Computed values

Sn2InSr2 (P4/mnc)
functional: r²SCAN
resistivity × MFP, worst axis: 183 ×10⁻¹⁶ Ω m²

GaPbKF6 (P312)
functional: r²SCAN
me* (∥ ab): 1.6 m_e
electron effective mass along the c axis: 0.77 m_e

Sn4Ni4La3 (Immm)
functional: r²SCAN
ωp: 2.97 eV
vF,rms: 3.22 ×10⁵ m/s
ρλ: 19.3 ×10⁻¹⁶ Ω m²
minimum unscreened plasma frequency: 2.28 eV
max. plasma freq.: 3.40 eV
figure of merit ρλ along the optimal transport axis: 14.0 ×10⁻¹⁶ Ω m²

Cu3Au3Ga (P63/m)
functional: r²SCAN
average QTAIM atomic volume of Cu: 11.8 Å³
average QTAIM atomic volume of Au: 18.3 Å³
average QTAIM atomic volume of Ga: 12.9 Å³

SrLaMnO4 (I4mm)
functional: r2SCAN+U
volume per atom: 14 Å3/atom

V5Cs3O14 (P31m)
functional: r²SCAN
energy spacing of the two uppermost valence bands: 0.01 eV

La3Ge4Si2 (C2/m)
functional: r²SCAN
ωp: 4.83 eV
vF,rms: 5.97 ×10⁵ m/s
ρλ: 13.8 ×10⁻¹⁶ Ω m²
minimum unscreened plasma frequency: 3.35 eV
max. plasma freq.: 5.83 eV
figure of merit ρλ along the optimal transport axis: 10.1 ×10⁻¹⁶ Ω m²

C4H12BN (P-1)
functional: r2SCAN+rVV10 shifted to the HSE06 gap
RI at 589 nm (vibration direction 33° from a): 1.61
n(589 nm) at 36° from c: 1.63
refractive index at 589 nm in a direction 43° from the b axis: 1.64

SnCuZr (Pnma)
functional: r²SCAN
imaginary part of the dielectric constant due to interband transitions at 0.5 eV: 36
imaginary part of the dielectric constant due to interband transitions at 0.75 eV: 29
imaginary part of the dielectric constant due to interband transitions at 1 eV: 24
imaginary part of the dielectric constant due to interband transitions at 1.25 eV: 19
imaginary part of the dielectric constant due to interband transitions at 1.5 eV: 19
imaginary part of the dielectric constant due to interband transitions at 2 eV: 16

TaBa3O6 (C2/m)
functional: HSE06
calculated energy gap: 0.4 eV

Zn4MgSc5 (P4/mmm)
functional: r²SCAN
calculated energy gap: 0.0 eV

TaGd2CeO7 (Cmcm)
functional: r2SCAN+U
volume per atom: 14 Å3/atom